Calculated properties

At the rVV10 level, a neutral Pt vacancy (site 1 of 4) in Pt4S5Te3 [Pm] (24-atom cell) shows a density of states within about 0.4 eV of the Fermi level of 0.419 states/eV per atom.
At the rev-vdW-DF2 level, Mo2SSe7Sn2 [Pm] shows a density of states within about 0.4 eV of the Fermi level of 0.457 states/eV per atom and an energy of mixing from MoSnS4 and MoSnSe4 in the Pmmn structure of -0.967 meV/atom.
According to r2SCAN, a Cu dopant on a Pt site in PtSbTe [P2_13] (site fraction 1/8) has a substitution energy of 1.01 eV.
At the r2SCAN level, Ca2ClH3 [P-3m1] shows a shear modulus (Hill average) of 31.05 GPa, a Young's modulus (Hill average) of 76.62 GPa, an elastic constant C11 of 95.36 GPa, an elastic constant C12 of 39.37 GPa, an elastic constant C13 of 18.86 GPa and an elastic constant C33 of 89.57 GPa.
According to AM05, a neutral I vacancy (site 2 of 2) in Sr4GeSeI2 [P2/m] (32-atom cell, from the pure elements) (remark: doubtful: it includes the strain energy of another functional's geometry) has a formation energy of 4.42 eV.
At the r2SCAN level, a S dopant on an As site in As2CaRb2Sr [P-4m2] (site fraction 1/8) shows a lattice constant a of 5.362 Å, a lattice constant c of 7.944 Å, a mean distance from the doped site to its 4 nearest neighbours of 2.933 Å and a change in volume per atom of 1.906 %.
According to BLYP, an Al3Co2Cu(101) slab [P4/mmm] (13.4 Å thick) has a work function of 3.85 eV.
At the HSE06+D3(BJ) level, a nanosheet of Hf3S4Se4V [Pm] (layer count 2) shows a magnetic moment of 0.08 μB per atom.
At the PET-OMat-S (machine-learned potential) level, Hg2Ir3Mo2Ni [I4mm] shows a shear modulus (Hill average) of 72.47 GPa, a Young's modulus (Hill average) of 192.9 GPa, a highest zone-centre vibration of the computed cell of 227.6 cm⁻¹, an energy of mixing from HgMoIr2 and HgMoNi2 in the P4/mmm structure of -8.944 meV/atom, a Poisson's ratio (Hill average) of 0.331 and a longitudinal speed of sound in a polycrystal of 4.232 km/s.
According to PBEsol, an ordered PbSe0.4Te0.6(11-20) slab [R-3m] (6.7 Å thick) has an electron affinity of 4.32 eV.
According to PBEsol, the (110) surface of Mg3PtAu2 [P4/mmm] (9.0 Å film) (remark: doubtful) has a density of states within about 0.2 eV of the Fermi level of 0.404 states/eV per atom.
At the HSE06 level, In substituting for Cd (next to 4 Se) in Cd3Zn2Se2Te3 [Cm] (1 in 9) (remark: doubtful: it includes the strain energy of another functional's geometry) shows a substitution energy of 1.21 eV.
According to r2SCAN, Sr2CuAgZn [Cm] has a bulk modulus of 32 GPa.
According to r2SCAN, a Cd3S2Te(100) slab [Imm2] (8.5 Å thick) has an ionization energy of 6.00 eV.
At the r2SCAN level, an Al2Pd(110) slab [Fm-3m] (18.7 Å thick) shows a density of states within about 0.2 eV of the Fermi level of 0.364 states/eV per atom.
At the PET-OMat-S (machine-learned potential) level, Ca2RhAl3 [P63/mmc] (remark: without LO-TO splitting) shows a highest zone-center phonon of 356 cm⁻¹.
According to PET-OMat-S (machine-learned potential), a P dopant on a C site (site 2 of 2) in C2HfN2Ti7 [Pmm2] (site fraction 1/8) has a substitution energy of 0.44 eV.
At the LDA level, Be3Hg2Se3Te2 [Cm] (remark: doubtful: it includes the strain energy of another functional's geometry) shows a formation energy of -0.37 eV per atom.
According to HSE12s, a CdHg2SeTe2(010) slab [Cmc2_1] (11.7 Å thick) has an ionization energy of 5.63 eV.
At the PBEsol level, a Zn dopant on a P site in ordered PuAs0.75P0.25 [Pm-3m] (site fraction 1/4) shows a density of states within about 0.4 eV of the Fermi level of 3.077 states/eV per atom, a spin polarisation near the Fermi level of 95.09 %, a net spin moment of the cell of 82.44 μB and a largest spin moment on one atom of 4.692 μB.
According to HSE06, a GeSiTiZr(010) slab [Pm] (5.5 Å thick) has a work function of 3.93 eV.
According to r2SCAN+D3(BJ), a Ge dopant on an Al site (site 3 of 4) in ordered Sc0.5Al0.5N [Pm] (site fraction 1/8) has a substitution energy of 4.04 eV.
According to LDA, an Au2Ga2Sb(0001) slab [P6_3/mmc] (19.2 Å thick) (remark: doubtful) has a density of states within about 0.2 eV of the Fermi level of 0.268 states/eV per atom.
At the r2SCAN+SOC level, a C3Hf2V(001) slab [I4/mmm] (13.3 Å thick) shows a density of states within about 0.2 eV of the Fermi level of 0.289 states/eV per atom.